{"formula": "alpha-Al2O3", "case": "cobalt substitutional on aluminum, total magnetic moment 3 μB for q = -1 and 2 μB for q = -2", "xc": "HISS", "remark": "such values missed their lab check", "luminescence band width at 0 K for capture of an electron by the defect with charge -1 [eV]": 0.73, "emission FWHM at 0 K for hole capture in charge state -2 [eV]": 0.76}
{"formula": "4H-CSi", "sg": "No. 186", "case": "boron–magnesium complex (B_{C}–Mg_{Si}), on the quasi-cubic site of C and the quasi-cubic site of Si, net spin 1 μB at charge +2 and 2 μB at charge +1", "xc": "DD-r2SCAN", "remark": "it has rearranged away from the named sites; one charge is never the lowest (negative U); the same atoms are lower as another defect; such values missed their lab check", "luminescence band width at 0 K for capture of an electron by the defect with charge +2 [eV]": 0.38, "emission FWHM at 0 K for hole capture in charge state +1 [eV]": 0.34}
{"formula": "monoclinic HfO2", "sg": "No. 14", "case": "oxygen divacancy (v_{O}–v_{O}), O sites with 4 Hf ligands, mean bond length 2.20 Å, and 3 Hf ligands, mean bond length 2.08 Å, net spin moment 1 μB when the charge is +1 and 0 μB when it is 0", "xc": "HISS", "remark": "such values missed their lab check", "luminescence band width at 0 K for capture of an electron by the defect with charge +1 [eV]": 0.44}
{"formula": "w-AlN", "case": "tungsten substitutional on aluminum, total magnetic moment 3 μB for q = 0 and 4 μB for q = -1", "xc": "DFT (r2SCAN)", "remark": "the spin is unsure; such values missed their lab check", "emission FWHM at 0 K for hole capture in charge state -1 [eV]": 0.46}
{"formula": "Si-I", "case": "indium–selenium complex (In_{Si}–Se_{Si}), total magnetic moment 0 μB for q = +1 and 1 μB for q = 0", "xc": "HISS", "remark": "such values missed their lab check", "luminescence band width at 0 K for capture of an electron by the defect with charge +1 [eV]": 0.06, "emission FWHM at 0 K for hole capture in charge state 0 [eV]": 0.08}
{"formula": "bixbyite In2O3", "sg": "No. 206", "case": "gallium–vacancy complex (Ga_{In}–v_{In}), In sites with 6 O ligands, mean bond length 2.19 Å, and 6 O ligands, mean bond length 2.19 Å, net spin moment 1 μB when the charge is 0 and 0 μB when it is -1", "xc": "HISS", "remark": "the host also self-traps holes; such values missed their lab check", "emission FWHM at 0 K for hole capture in charge state -1 [eV]": 0.55}
{"formula": "β-Si3N4", "sg": "P63/m", "case": "B on Si's site next to C on Si's site, net spin 1 μB at charge 0 and 0 μB at charge -1, in a metastable form at charge -1", "xc": "hybrid DFT (HSE06)", "remark": "the pair isn't bound at some charges; such values missed their lab check", "luminescence band width at 0 K for capture of an electron by the defect with charge 0 [eV]": 0.66, "emission FWHM at 0 K for hole capture in charge state -1 [eV]": 0.60}
{"formula": "alpha-quartz SiO2", "sg": "P3221", "case": "N on O's site next to interstitial Li, net spin 1 μB at charge +1 and 0 μB at charge 0", "xc": "hybrid DFT (HSE06)", "remark": "such values missed their lab check", "luminescence band width at 0 K for capture of an electron by the defect with charge +1 [eV]": 0.72, "emission FWHM at 0 K for hole capture in charge state 0 [eV]": 0.69}
{"formula": "monoclinic Ga2O3", "case": "molybdenum substitutional on gallium, on Ga bonded to 6 O at 2.00 Å on average, magnetization 2 μB per cell at charge +1 and 3 μB per cell at charge 0", "xc": "DFT (r2SCAN)", "remark": "the host also self-traps holes; such values missed their lab check", "emission FWHM at 0 K for hole capture in charge state 0 [eV]": 0.53}
{"formula": "diamond (C)", "case": "magnesium-vacancy complex (Mg_{C}–v_{C}), spin-polarized, total moment 0 μB at charge state 0 and 1 μB at charge state -1, not the lowest-energy structure but a metastable one at charge state -1", "xc": "DFT (r2SCAN)", "remark": "may be a broken-symmetry spin state; such values missed their lab check", "emission FWHM at 0 K for hole capture in charge state -1 [eV]": 0.22}